DFT results

compound  symmetry  method  heat of formation [eV/atom]
Po3 S1 Sr4  Pm-3m, #221  PBEsol  -1.6
Cs3KPt2H4  P-4m2  PBEsol  -0.3
Hf1 O6 Zr2  Cm, #8  r²SCAN  -3.6
MoV2TaC4  Pmm2  HSE06  -0.4